Calculated properties

When the reactant adduct in the vapor-phase protolysis step Ta(CH3O)4(NH2) + NH3 → Ta(CH3O)3(NH2)2 + CH3OH (2S+1 = 1) is calculated with ωB97X-D3(BJ), the H–O distance (bond formed in the reaction) is 2.25 Å and the Mayer bond order (MBO) of the H–O bond created during the reaction is 0.00.
We ran ωB97X-D3(BJ) on the reactant complex of the gas-phase silylation Cu(dmap)2 + SiHCl3 → Cu(SiCl3)(dmap) + Hdmap (doublet; Hdmap: 1-dimethylamino-2-propanol, dmap: 1-dimethylamino-2-propoxide) and found that its H–O distance (bond formed in the reaction) is 2.46 Å and its Mayer bond order (MBO) of the H–O bond created during the reaction is 0.00.